r²SCAN run on H interstitial at the Σ5 (210)/[001] symmetric tilt GB in Cu3Au-type Al3Sc, 1 solute atom per 1.12 nm² (remark: not checked against measurements) finished: solute-induced change in the work of separation per solute atom in the Rice-Wang model, solute staying where cleavage leaves it (negative = embrittling) = -0.59 eV, W_sep(segregated) − W_sep(clean), as-cleaved solute position = -0.08 J m-2, bulk-to-free-surface segregation energy of an interstitial solute in Al3Sc, solute left as cleaved (negative ⇒ segregation favoured) = -1.06 eV
LC-ωPBE-D3(BJ)/SMD//B3LYP-D4 run on conversion of HF and Si(OH)3(CH2Cl) to CH3Cl and SiF(OH)3 in an aqueous medium, 1 M undissociated species in pure water, implicit solvent only (remark: checked against only a few measurements; the continuum hydrates HF too weakly) finished: Gibbs free energy of reaction at 25 °C = -141.3 kJ mol⁻¹
r2SCAN with semicore states run on amorphous oxide with a metal composition of In:Ga:Zn = 10:1:1, O atom (bonded to 4 In at 2.14 to 2.34 Å), quenched structure 3, no defects (remark: such values missed their lab check; a learned potential made the glass) finished: ¹⁷O quadrupole coupling C_Q (eQV_zz/h) = 1.80 MHz
ωB97M-V//ωB97X-D3(BJ) run on the gas-phase protolysis Rh(MeCp)(chd) + HCl → Rh(chd)Cl + MeCpH, MeCpH: 1-methylcyclopentadiene, chd: 1,3-cyclohexadiene (remark: this method missed its lab check on transition metals' reaction enthalpies) finished: ΔrH(298 K) = 91.0 kJ mol⁻¹, Gibbs free energy of reaction at 100 °C and 1 bar = 71.7 kJ mol⁻¹, Gibbs free energy of reaction at 200 °C and 1 bar = 66.9 kJ mol⁻¹, Gibbs free energy of reaction at 300 °C and 1 bar = 62.2 kJ mol⁻¹, Gibbs free energy of reaction at 400 °C and 1 bar = 57.7 kJ mol⁻¹
LAK on r2SCAN geometries run on low-density a-InGaZnO4 (ρ = 4.75 g/cm³), O atom (of a hydroxyl; neighbours Zn at 2.01 Å (which has 4 O), Ga at 2.15 Å (5 O), In at 2.30 Å (5 O); H at 0.993 Å; 0.99 Å from the defect) at interstitial H (charge +1; as a hydroxyl; nearest metals Zn at 2.5 Å, Ga at 2.6 Å, Zn at 2.6 Å, In at 2.6 Å and In at 2.8 Å) (remark: such values missed their lab check; a learned potential made the glass) finished: ¹⁷O quadrupole coupling C_Q (eQV_zz/h) = -4.39 MHz, electric field gradient asymmetry parameter = 0.41
rev-vdW-DF2//r2SCAN+rVV10 run on trimethylsiloxy-functionalized α-cristobalite SiO2(101) (2.4 OSiMe3 and 2.4 OH per nm²) with adsorbed MoOCl4, molecular adsorption, coverage 0.61 nm⁻² (remark: not checked against measurements; one of several forms of this termination) finished: ΔE_ads (negative means binding) = -0.48 eV
LAK on r2SCAN geometries run on amorphous oxide with a metal composition of In:Ga:Zn = 4:1:1, In atom (bonded to 4 O; to 6 O without the defect; 2.98 Å from the defect) at an O vacancy holding two H (charge 0; as two H on metals; the missing O was bonded to 3 In and 1 Zn; nearest metals In at 2.1 Å, In at 2.1 Å, In at 2.1 Å, In at 3.3 Å and In at 3.8 Å) (remark: such values missed their lab check, which had only other elements; a learned potential made the glass; includes a lasting rearrangement of the glass; the sign means little, as η is near 1) finished: ¹¹⁵In quadrupole coupling C_Q (eQV_zz/h) = -295 MHz
r2SCAN+rVV10 run on SOCl2 adsorbed at the bare (100) facet of TiN, molecular adsorption, coverage 0.86 nm⁻² (remark: partly dissociated, with a bond stretched by over 18%; at best metastable, as a reacted form is lower in r2SCAN+rVV10) finished: shortest bond length between an Cl atom of the adsorbate and an Ti atom of the surface = 2.50 angstrom, shortest bond length between an O atom of the adsorbate and an Ti atom of the surface = 1.96 angstrom, maximum adsorption-induced S–Cl bond length change = 0.383 angstrom, maximum adsorption-induced S–O bond length change = 0.115 angstrom
scalar-relativistic LDA run on free pair of neutral tellurium and thallium atoms, unrestricted formalism, lowest electronic state obtained (remark: unlike r2SCAN's) finished: number of spin-up minus spin-down electrons with the atoms 0.6 Å apart = 3
optB88-vdW//rev-vdW-DF2 run on reaction Co(CO)3(NO)(g) + SiHCl3(g) + 7/2 H2(g) → CoSi(s) + 3 CO(g) + 3 HCl(g) + NH3(g) + H2O(g) (remark: this method missed its lab check, putting depositions too far uphill) finished: electronic contribution to the reaction energy = 1.01 eV, Gibbs reaction energy at 200 °C, all gases at 1 bar each = -0.51 eV, Gibbs reaction energy at 300 °C, all gases at 1 bar each = -0.88 eV, Gibbs reaction energy at 400 °C, all gases at 1 bar each = -1.24 eV
PBE0-D3(BJ) run on gaseous InMe3(NHMe2) finished: permanent electric dipole moment = 3.96 D, HOMO level = -6.45 eV, calculated HOMO/LUMO gap, ΔEH-L = 5.97 eV, zero point energy = 526.9 kJ mol⁻¹, standard-state entropy at 298 K = 489 J/(mol K), harmonic IR peak position of the most intense band = 3023 cm-1
rev-vdW-DF2 run on an adatom of Se on free-standing monolayer PdSe2 (pentagonal) (remark: depends on the cell's size; not checked against measurements) finished: charge-neutral formation energy relative to the elemental solid of Se = 0.67 eV, formation energy in charge state 0 with the chemical potentials at the Se-rich limit = 0.67 eV, formation energy in charge state 0 with the chemical potentials at the Pd-rich limit = 0.86 eV
HSE run on commensurately strained Al0.25Ga0.75N on (0001) GaN, Ga atom (bonded to 1 H at 1.83 Å and 4 N at 1.97 to 2.03 Å; bonded to the added H; 6.1 Å into the GaN from the interface at the Ga face (0001) of GaN) at interstitial H (charge -1; 5.5 Å into the GaN from the interface at the Ga face (0001) of GaN) in a stack (remark: one small model of the interface; the alloy is an ordered stand-in) finished: ground-state intrinsic atomic orbital charge q_IAO of Ga = 0.83 e
r2SCAN on HSE06 geometries run on θ-Al2O3 [C2/m], N on O's site, charge +2, spin 1/2, on the O site with 3 Al at a mean 1.83 Å, about C1 symmetry, nucleus: O with 3 Al at 1.76 to 1.87 Å, 2.56 Å from the atom with the most spin (remark: in a test radical the isotropic part was over 25% off the all-electron value) finished: a_iso(¹⁷O) = -8.79 MHz, anisotropic part b of the ¹⁷O hyperfine interaction (A∥ = a_iso + 2b) = -5.25 MHz
HSE06 + Boltzmann transport with a constant relaxation time run on η2-CuAl [No. 12], r2SCAN-relaxed structure, b < c < a (remark: the same calculation in r2SCAN missed its lab check on Hall coefficients for a constant mean free path) finished: ordinary Hall coefficient R0 in the weak-field limit at 295 K, averaged over directions (negative for electron-like carriers) = 0.686 ×10⁻¹⁰ m³/C
scalar-relativistic r2SCAN run on free pair of neutral tantalum and thallium atoms, sign convention: + for a positive Tl end, state: lowest found finished: dipole moment at a separation of 1.6 Å = -2.68 D, dipole moment at a separation of 1.8 Å = -1.79 D, dipole moment at a separation of 2 Å = -1.00 D, dipole moment at a separation of 2.2 Å = -1.21 D, dipole moment at a separation of 2.4 Å = -1.24 D, dipole moment at a separation of 2.6 Å = 0.37 D
HSE06 ΔSCF on r2SCAN geometries run on cubic GaAs, substitutional Ru on the Ga site (Ru_Ga), charge +1, atom: As with 1 Ru at 2.37 Å and 3 Ga at 2.50 Å, 2.4 Å from the defect (remark: such values missed their lab check; one k-point can split like atoms by about 0.3 eV) finished: As 3d binding energy shift with respect to the pristine bulk = 0.36 eV
r2SCAN+rVV10 run on monoclinic (P21/c) ZrO2 with Ni on 3.12% of the cation sites and compensating vacancies on 1.56% of the O sites, stress-free, one quasi-random Zr31NiO63 cell finished: CN_eff(Ni) = 4.9, average first-shell bond length of Ni = 2.056 angstrom, CN_eff(Zr) = 6.6, average first-shell bond length of Zr = 2.138 angstrom, CN_eff(O) = 3.4, average first-shell bond length of O = 2.138 angstrom
RPBE//rev-vdW-DF2 run on cyclo[CH2CH2CH2CHCHCH]* on Ru(0001) (remark: the same calculation in rev-vdW-DF2 missed its lab check) finished: E_f (vs. CH4(g), H2(g)) = 6.12 eV
optB88-vdW//rev-vdW-DF2 run on reaction Al(CH3CH(CH2)CH3)3(g) → 1/4 Al4C3(s) + 9/2 C(s) + 27/4 CH4(g) (remark: this method missed its lab check, putting depositions too far uphill) finished: electronic contribution to the reaction energy = -2.96 eV, Gibbs reaction energy at 200 °C, all gases at 1 bar each = -6.83 eV, Gibbs reaction energy at 300 °C, all gases at 1 bar each = -7.54 eV, Gibbs reaction energy at 400 °C, all gases at 1 bar each = -8.23 eV
HSE run on ordered inverse spinel Zn2SnO4 [No. 91], interstitial K (K_i) (remark: a lower state may be missing; this method missed its lab check) finished: highest stable charge q = 1 e, lowest stable net charge = 0.00 e
r²SCAN run on amorphous oxide with a metal composition of In:Ga:Zn = 1:3:2, O atom (neighbours Ga at 1.89 Å (which has 4 O), Zn at 1.97 Å (4 O), Ga at 2.01 Å (5 O), In at 2.23 Å (5 O); 3.13 Å from the defect) at an O vacancy (charge +2; the missing O was bonded to 2 In and 1 Zn; nearest metals In at 2.2 Å, In at 2.5 Å, Zn at 2.7 Å, Ga at 3.4 Å and Ga at 3.5 Å) (remark: such values missed their lab check; a learned potential made the glass; includes a lasting rearrangement of the glass) finished: ¹⁷O quadrupole coupling C_Q (eQV_zz/h) = -1.90 MHz, electric field gradient asymmetry parameter = 0.61
r²SCAN run on Hf0.5Zr0.5O2 (polar orthorhombic Pca2₁) doped with Y on 6.25% of the cation sublattice and charge-balanced by vacancies on 1.56% of O sites, Hf15Zr15Y2O63 SQS (one configuration), (111) film strained biaxially by -2%, collective polarization reversal, o-t-o path (remark: not checked against measurements) finished: polarization reversal barrier = 43.4 meV per formula unit, relative energy of the reversed state (initial state = 0, dopants not redistributed) = 20.2 meV per formula unit, Psp (half the switching charge along c) = 50.2 μC/cm²
r²SCAN run on 4H-SiC [P63mc], B migration by the vacancy mechanism, path: the lowest for long-range travel within one plane, on C's site, paired with a vacancy of C, charge -1 (remark: a rival form or path lies close; not checked against measurements) finished: minimum eigenvalue of ΔPij = Pij(saddle) − ⟨Pij(ground state)⟩, averaged over orientations, P being the elastic dipole tensor (positive for expansion) = -12.1 eV, middle eigenvalue of ΔP = P_saddle − ⟨P_ground state⟩, with ⟨ ⟩ the average over orientations (positive for lattice expansion) = -11.3 eV, maximum eigenvalue of the elastic dipole difference P_saddle − ⟨Pgs⟩, with ⟨ ⟩ the average over orientations (positive = expansive) = 30.9 eV
ωB97M-V//ωB97X-D3(BJ) run on gaseous Al(nBu)Cl2, name: butyldichloroaluminium finished: Al-centred 3p character of the orbital holding the additional electron in the structurally relaxed anion = 44 %, Al-centred 3s character of the orbital holding the additional electron in the structurally relaxed anion = 26 %, Cl-centred 3p character of the orbital holding the additional electron in the structurally relaxed anion = 12 %, C-centred 2p character of the orbital holding the additional electron in the structurally relaxed anion = 6 %, added-electron orbital character not attributable to occupied free-atom shells (geometry-optimized anion) = 7 %, r_rms of the extra electron's orbital in the relaxed anion = 2.1 angstrom
ωB97X-D3(BJ) run on gaseous InH3(NCMe)⁺, doublet, in loosely held pieces, cation of: (acetonitrile)trihydridoindium finished: shortest d(In–H) = 1.673 angstrom, In–N separation = 2.263 angstrom
r2SCAN-D4//ωB97X-D3(BJ) run on Se(SH)⁺ + Cl + 2e⁻ channel in electron ionization of gaseous SeCl(SH) (remark: not checked against measurements; a ground state's spin is unsure) finished: thermochemical threshold Eth(0 K) = 11.44 eV
ωB97M-V/SMD//B3LYP-D4 run on TS3 for H3PO4-assisted Si–N hydrolysis of Si(NH2)(OH)2-NHSiH3 (Si3N4 cluster model) in water, 3 further explicit waters, etchant at 1 mol/L, associative path; at this point: H transfer finished: WBI of the Si–N bond to the leaving group = 0.61, q_IAO(central Si) = 1.82 e, IAO charge on the leaving N = -1.08 e
r²SCAN run on Cu [No. 225], self-supporting film (orientation (110), thickness 0.76 nm), conduction along [001] at 300 K, 6 atomic planes thick (remark: not checked against measurements) finished: width-normalized ballistic conductance = 10.3 G₀/nm, ballistic conductance per unit cross-sectional area = 1.05 ×10¹⁵ S/m², area-normalized ballistic conductance relative to bulk = 0.949, conductivity normalised by its bulk value at the same constant τ = 0.774
rev-vdW-DF2//PBE0-D3(BJ) run on gas-phase reaction HiPr-amd → CH3CH(CH3)NHC(CH3)NH + CH3CHCH2, HiPr-amd: N,N'-diisopropylacetamidine (remark: not checked against measurements) finished: ΔrH(298 K) = 72.9 kJ mol⁻¹
r²SCAN run on wurtzite GaN containing 33.3 at.% gadolinium relative to total cations, film orientation (0001), -3% biaxial strain, single quasi-random Ga32Gd16N48 supercell, mono-domain (remark: not checked against measurements) finished: piezoelectric tensor component e33 = 0.63 C/m2, piezoelectric tensor component e31 = -0.77 C/m2, piezoelectric tensor component e15 = -0.68 C/m2, e31,f piezoelectric coefficient of a substrate-clamped film = -1.05 C/m2
CCSD(T)//ωB97X-D3(BJ) run on gas-phase ion-pair formation e⁻ + GaMe3 → GaMe2⁺ + CH3⁻ + e⁻ (remark: not checked against measurements) finished: thermochemical threshold Eth(0 K) = 9.17 eV